Computed values

Fe3Pt4Cu in P4/mmm by r²SCAN → shear modulus 86 GPa, elastic modulus 229 GPa